Calculated properties

We ran DFT-PBE on the (100) surface plane of Cu2Sb-type MnAlGe (thickness t = 7.7 Å) and found that its magnetic moment per atom is 0.77 Bohr magnetons per atom.
When Sn3Ge4C [No. 215] is calculated with DFT-PBEsol, the calculated band gap E_g is 0.00 eV.
When a neutral Al-on-As antisite (site 3 of 7) in Ga4Al3As7 [Cm] (42-atom cell) is calculated with DFT (LDA) (remark: doubtful: the moment doesn't fit the electron count, so bands are partly filled on this k-mesh), the net magnetic moment of the simulation cell (spin only) is 0.659 Bohr magnetons and the maximum local spin moment is 0.172 Bohr magnetons.
When the (100) surface plane of HfZrO4 [No. 4] (thickness t = 5.1 Å) is calculated with DFT-r2SCAN, the electron affinity (EA) is 3.64 eV.
When Sc2TiSiO7 [No. 8] is calculated with SevenNet-0+D3(BJ) (machine-learned potential), the bulk modulus is 131 GPa.
When AlB2-type HfB2 [No. 191] is calculated with DFT-PBEsol, the DOS within ~0.2 eV of E_F is 0.100 states/eV per atom.
When the (11-20) surface plane of Al4P2AsSb [No. 160] (thickness t = 8.1 Å) is calculated with DFT-PBE, the E_vac − E_VBM is 5.17 eV.
We ran DFT-r2SCAN on the (110) surface plane of zinc blende CdS [No. 216] (thickness t = 18.5 Å) and found that its electron affinity (EA) is 4.47 eV. When CdS (P63mc) is measured, the electron affinity is 4.5 eV.